DFT results

With DFT (LDA), we obtain for Sr3CrN3 (P63/m) (+2% uniaxial strain along [0001]) a density of electronic states g(E) within roughly 0.4 eV on either side of the Fermi level of 0.312 states/eV per atom.

Calculations on Pb2GaNbO6 (P4/mmm) with mBJ (remark: doubtful) yield an electron effective mass of 0.54 m_e.

With SevenNet-l3i5 (machine-learned potential), we obtain for NdAlGe (I41md) (-1.2% biaxial strain in the (001) plane) an elastic strain energy of 2.392 meV per atom and a ⟨σ_∥⟩ (tension positive) of -1.435 GPa.

Calculations on SiGe3 (P3m1) ((0001)-plane biaxial strain: +3%, cell clamped out of plane) with Tersoff (force field) yield an elastic strain energy of 23.78 meV per atom and a ⟨σ_∥⟩ (tension positive) of 5.418 GPa.